DFT results

compound & symmetry & system & functional & result \\
\hline
β-NaFeO2-type ZnGeN$_2$ & - & (001) biaxial strain, ε = +3% & DFT-PBEsol & maximum distance from Ge to its first-shell neighbors 1.899 Å \\
ordered Ge$_{1.5}$Si$_{1.5}$N$_4$ & #6 & (010) biaxial strain, ε = +0.8% & DFT-PBEsol & maximum distance from Ge to its first-shell neighbors 1.864 Å; strain perpendicular to the (010) plane -0.340 % \\
Ge2 Ni1 Pd1 & #31 & (010) biaxial strain, ε = -2.4% & DFT-PBE & maximum distance from Ge to its first-shell neighbors 2.934 Å; strain perpendicular to the (010) plane 3.197 % \\
ordered Ge$_{0.5}$Si$_{0.5}$O$_2$ & #4 & ε_[100] = +1%, uniaxial & DFT (r2SCAN) & maximum distance from Ge to its first-shell neighbors 1.738 Å; mean strain normal to the load axis 0.079 % \\
Ti2SiGeO8 & Imm2 & -1% biaxial strain in the (001) plane & DFT (r2SCAN) & maximum distance from Ge to its first-shell neighbors 1.920 Å; strain perpendicular to the (001) plane 0.681 % \\
ordered Ge$_{0.125}$Si$_{0.875}$ & #6 & ε_[001] = -1.2%, uniaxial & DFT (r2SCAN) & maximum distance from Ge to its first-shell neighbors 2.407 Å; mean strain normal to the load axis 0.217 % \\
Ge2 Pd3 Pt1 Si2 & #6 & ε_[100] = -0.5%, uniaxial & DFT-PBEsol & maximum distance from Ge to its first-shell neighbors 2.890 Å; mean strain normal to the load axis 0.195 % \\
ordered Si$_{0.5}$Ge$_{0.5}$ & #1 & - & DFT-PBE & maximum distance from Ge to its first-shell neighbors 2.528 Å \\
ordered GeS$_{0.5}$Se$_{1.5}$ & #5 & (100) biaxial strain, ε = -1% & DFT-PBE & maximum distance from Ge to its first-shell neighbors 2.401 Å; strain perpendicular to the (100) plane 1.004 % \\
Mg3GeO4 & Cm & +1.5% biaxial strain in the (010) plane & rev-vdW-DF2 & maximum distance from Ge to its first-shell neighbors 1.901 Å; strain perpendicular to the (010) plane -0.658 % \\
Ge1 O6 Si2 & #21 & (001) biaxial strain, ε = +2.25% & DFT-PBE & maximum distance from Ge to its first-shell neighbors 1.750 Å; strain perpendicular to the (001) plane -2.842 % \\
Pd2Ni2GeSi3 & Pm & +0.75% uniaxial strain along [001] & DFT-PBE & maximum distance from Ge to its first-shell neighbors 2.684 Å; mean strain normal to the load axis -0.266 % \\
Ge1 N4 Si2 & #6 & (010) biaxial strain, ε = -1.5% & DFT-PBE & maximum distance from Ge to its first-shell neighbors 1.846 Å; strain perpendicular to the (010) plane 0.662 % \\
Ge4SSe3 & Pm & at 1 GPa & rev-vdW-DF2 & maximum distance from Ge to its first-shell neighbors 2.600 Å; relative volume variation -3.109 % \\
ordered Sn$_{0.25}$Ge$_{0.25}$Si$_{0.5}$O$_2$ & #10 & (001) biaxial strain, ε = +1.5% & DFT-PBEsol & maximum distance from Ge to its first-shell neighbors 1.924 Å; strain perpendicular to the (001) plane -1.592 % \\
Ge1 Mg6 Si1 Sn1 & #44 & - & DFT-PBE & maximum distance from Ge to its first-shell neighbors 2.813 Å \\